Simulation summary

Compound & Case & Method & Remark & C_Q (e²qQ/h) of ⁷¹Ga [MHz] \\
\hline
amorphous Ga-Zn oxide (Ga:Zn = 5:1) & Ga atom (bonded to 4 O; 2.89 Å from the defect) at an O vacancy (charge +2; the missing O was bonded to 3 Ga; nearest metals Ga at 2.0 Å, Ga at 2.1 Å, Ga at 2.7 Å, Ga at 2.9 Å and Ga at 3.3 Å) & HSE06 on r2SCAN geometries & such values missed their lab check; a learned potential made the glass; includes a lasting rearrangement of the glass & 14.9 \\
amorphous In-Ga oxide (In:Ga = 1:5) & Ga atom (bonded to 4 O; 3.83 Å from the defect) at an O vacancy holding two H (charge +2; as one H on metal and a hydroxyl; the missing O was bonded to 3 Ga; nearest metals Ga at 1.8 Å, Ga at 2.1 Å, Ga at 2.1 Å, Ga at 3.1 Å and Ga at 3.6 Å) & LAK on r2SCAN geometries & such values missed their lab check; a learned potential made the glass & -18.9 \\